F6 Hf1 Mg1 (space group C2/m, No. 12) by r2SCAN+D3(BJ)-ATM => E$_f$ -4.00 eV atom⁻¹
Ca1 Rh3 Sn2 (space group P6mm, No. 183) by PET-OMat-S (machine-learned potential) => E$_f$ -0.55 eV atom⁻¹
Al1 Ca2 Sn3 (space group Cm, No. 8) by LDA => E$_f$ -0.50 eV atom⁻¹
In1 Pd1 Pt1 Zr1 (space group F$\bar{4}$3m, No. 216) by rSCAN => E$_f$ -0.87 eV atom⁻¹
Ga1 Mn3 N1 (space group P4/mmm, No. 123) by PBEsol (remark: not the ground state; doubtful: the cells may be in different spin or electronic states, so their differences needn't come from the stated change) => E$_f$ -0.40 eV atom⁻¹
Mg1 Ni3 S4 (space group P$\bar{4}$3m, No. 215) by PBEsol => E$_f$ -0.36 eV atom⁻¹
Pd2Si (space group P-62m) by optB86b-vdW => E$_f$ -0.68 eV atom⁻¹; vs expt.: formation enthalpy -240 kJ/mol (298 K)
ordered NaMgP$_{0.5}$As$_{0.5}$ (space group P4mm, No. 99) by PBEsol => E$_f$ -0.62 eV atom⁻¹
In1 Pd1 Ta1 (space group Cmcm, No. 63) by MS0 (remark: doubtful: it includes the strain energy of another functional's geometry) => E$_f$ -0.19 eV atom⁻¹
Ge1 Li2 Se3 (space group Imm2, No. 44) by PBEsol => E$_f$ -0.75 eV atom⁻¹
Mg1 Pt1 Sc1 Zn1 (space group P4mm, No. 99) by rSCAN => E$_f$ -0.71 eV atom⁻¹
N4 V3 Zr1 (space group I4/mmm, No. 139) by SG4 (remark: doubtful: it includes the strain energy of another functional's geometry) => E$_f$ -1.20 eV atom⁻¹
ordered Mg$_{0.2}$Hg$_{0.8}$S$_{0.8}$Se$_{0.2}$ (space group R3m, No. 160) by r²SCAN => E$_f$ -0.48 eV atom⁻¹
Ag2 Ru1 Zr1 (space group I4/mmm, No. 139) by BEEF-vdW => E$_f$ -0.09 eV atom⁻¹
As1 Ga1 Mg1 O1 (space group Pca2$_1$, No. 29) by optPBE-vdW => E$_f$ -1.37 eV atom⁻¹
Ta2W2Nb (space group I4mm) by TM => E$_f$ -0.07 eV atom⁻¹
Ag1 Al5 Mo1 Nb1 (space group Pmm2, No. 25) by TPSS (remark: doubtful: it includes the strain energy of another functional's geometry) => E$_f$ -0.27 eV atom⁻¹
Au1 Ga1 Zr2 (space group Pmm2, No. 25) by PET-OMat-S (machine-learned potential) => E$_f$ -0.50 eV atom⁻¹
Ba1 Ca2 Zn2 (space group Cmmm, No. 65) by LDA (remark: doubtful: it includes the strain energy of another functional's geometry) => E$_f$ -0.13 eV atom⁻¹
N1 Ru1 Ta2 (space group P$\bar{6}$m2, No. 187) by LDA => E$_f$ -0.65 eV atom⁻¹
ordered LiIn$_{0.5}$Al$_{0.5}$S$_2$ (space group I$\bar{4}$, No. 82) by MACE-MPA-0 (machine-learned potential) => E$_f$ -1.12 eV atom⁻¹
Cu1 In1 Zr1 (space group F$\bar{4}$3m, No. 216) by LDA => E$_f$ -0.31 eV atom⁻¹
Sr2YNbO6 (space group C2/m) by MACE-MPA-0+D3(BJ) (machine-learned potential) => E$_f$ -3.29 eV atom⁻¹
Ti4W5 (space group P-3m1) by r2SCAN+SOC => E$_f$ 0.05 eV atom⁻¹
Cd3SSe2 (space group P3m1) by LDA => E$_f$ -0.57 eV atom⁻¹
Ga2 O6 Sr3 (space group I4/mmm, No. 139) by PBEsol => E$_f$ -2.49 eV atom⁻¹
Ca3Cd2Cu2As4 (space group P-3m1) by PET-OMAD-S (machine-learned potential) => E$_f$ -0.71 eV atom⁻¹
ordered Ba$_{0.5}$Ca$_{0.5}$AgAs$_{0.5}$P$_{0.5}$ (space group C2/m, No. 12) by r²SCAN => E$_f$ -0.89 eV atom⁻¹
ordered PbS$_{0.4}$Se$_{0.6}$ (space group I4/mmm, No. 139) by mBEEF => E$_f$ -0.54 eV atom⁻¹
Pt1 Si1 Ti1 (space group P6$_3$mc, No. 186) by MS1 => E$_f$ -0.95 eV atom⁻¹
Pb1 Sr1 Te2 (space group R$\bar{3}$m, No. 166) by rSCAN (remark: doubtful: it includes the strain energy of another functional's geometry) => E$_f$ -1.23 eV atom⁻¹
Ba2 C1 Cl2 N2 (space group C2/m, No. 12) by PET-OMAD-S (machine-learned potential) => E$_f$ -1.63 eV atom⁻¹